DFT results

1. TiVCu3Cd3 (P4mm): DFT (PBEsol) mean density of states in a window of roughly ±0.2 eV centred on E_F 0.744 states/eV per atom, spin polarization near E_F -8.30 %, largest atomic spin magnetic moment 0.286 μB
2. PdPtGeSi (Pm), (001) in-plane biaxial strain of +1%: DFT (PBE) mean density of states in a window of roughly ±0.2 eV centred on E_F 0.240 states/eV per atom
3. Ag3Sn (P-6m2): DFT-LDA mean density of states in a window of roughly ±0.2 eV centred on E_F 0.266 states/eV per atom, Fermi velocity averaged over the Fermi surface 12.32 10⁵ m/s
4. CoPt3GeSi3 (Pm), (010) in-plane biaxial strain of -2%: r2SCAN+rVV10 mean density of states in a window of roughly ±0.2 eV centred on E_F 0.243 states/eV per atom, E_strain 9.381 meV per atom, average in-plane stress (σ_xx + σ_yy)/2 (tensile > 0) -5.396 GPa
5. calcium manganese arsenide (CaMn2As2) (P-3m1), (0001) in-plane biaxial strain of +1%: DFT (PBE) (remark: doubtful) mean density of states in a window of roughly ±0.2 eV centred on E_F 0.217 states/eV per atom
6. TaNbCN (P4/mmm), +2.4% equibiaxial strain in (100), other strain components zero: LAK mean density of states in a window of roughly ±0.2 eV centred on E_F 0.399 states/eV per atom, Fermi velocity averaged over the Fermi surface 8.452 10⁵ m/s
7. TiW3 intermetallic (P2/m), +1.5% axial strain along [001] at fixed cross-section: DFT (PBE) mean density of states in a window of roughly ±0.2 eV centred on E_F 0.881 states/eV per atom, E_strain 4.124 meV per atom, uniaxial stress (tension positive) 5.235 GPa
8. hexagonal Ni3N, (0001) in-plane biaxial strain of +2%: DFT (PBE) mean density of states in a window of roughly ±0.2 eV centred on E_F 0.599 states/eV per atom, E_strain 5.948 meV per atom, average in-plane stress (σ_xx + σ_yy)/2 (tensile > 0) 4.780 GPa
9. fluorite-type PtAl2: MS2 mean density of states in a window of roughly ±0.2 eV centred on E_F 0.389 states/eV per atom, Fermi velocity averaged over the Fermi surface 10.06 10⁵ m/s
10. InAlNSb (R3m), +3% shear deformation between [0001] and [1-100]: WC mean density of states in a window of roughly ±0.2 eV centred on E_F 0.249 states/eV per atom, E_strain 1.285 meV per atom, stress in shear 0.615 GPa
11. LiMgSn intermetallic (P63/mmc): r2SCAN meta-GGA mean density of states in a window of roughly ±0.2 eV centred on E_F 0.401 states/eV per atom
12. HfMoSi2C4 (P3m1): DFT (PBE) (remark: doubtful) mean density of states in a window of roughly ±0.2 eV centred on E_F 0.258 states/eV per atom
13. FePtAs (P-62m), -3.6% biaxial strain in the (0001) plane, other dimensions held: DFT (PBE) mean density of states in a window of roughly ±0.2 eV centred on E_F 1.179 states/eV per atom, spin polarization near E_F -58.87 %, largest atomic spin magnetic moment 2.466 μB, average in-plane stress (σ_xx + σ_yy)/2 (tensile > 0) -14.48 GPa
14. Mg6AgSb (Amm2): DFT (PBEsol) mean density of states in a window of roughly ±0.2 eV centred on E_F 0.371 states/eV per atom
15. zirconium iron palladium silicide (ZrFePdSi2) (I-4m2): WC mean density of states in a window of roughly ±0.2 eV centred on E_F 0.551 states/eV per atom
16. Ca3TiCAs2 (P-6m2), P = 4 GPa: r2SCAN meta-GGA (remark: not the ground state) mean density of states in a window of roughly ±0.2 eV centred on E_F 0.490 states/eV per atom, spin polarization near E_F 7.96 %, largest atomic spin magnetic moment 0.583 μB